Computed values

[HSE06] RbBaFe2Cl8 (rubidium barium iron chloride) (No. 12): calculated energy gap for one spin direction = 5.88 eV
[r2SCAN] Sc-Mg-Zr compound Sc3Mg2Zr (No. 123): plasma frequency ωp = 3.16 eV, √⟨v_F²⟩ = 3.37 ×10⁵ m/s, product of resistivity and mean free path = 17.5 ×10⁻¹⁶ Ω m², lowest Drude plasma frequency = 2.14 eV, ωp,max = 3.56 eV, electrical resistivity times electron mean free path (ρ·λ) for transport along the best axis = 13.8 ×10⁻¹⁶ Ω m²
[r2SCAN] Y-Zn-In compound Y3Zn4In2 (No. 12): number of electrons in occupied 4d states per Y atom = 2.4, EF-referenced center of mass of the occupied Y 4d partial DOS = -1.95 eV, number of electrons in occupied 3d states per Zn atom = 9.9, EF-referenced center of mass of the occupied Zn 3d partial DOS = -7.36 eV, number of electrons in occupied 5s states per In atom = 1.3, EF-referenced center of mass of the occupied In 5s partial DOS = -6.04 eV
[r2SCAN] TmNiC2 (thulium nickel carbide) (No. 38): unscreened free-electron (Drude) plasma energy = 3.34 eV, smallest principal value of unscreened ħω_p = 1.90 eV, energy of the lowest plasmon mode = 16.99 eV, interband threshold energy Eib = 0.47 eV, percentage of solar radiation absorbed by an opaque slab = 57 %, visible light transmittance of a 10 nm film = 32 %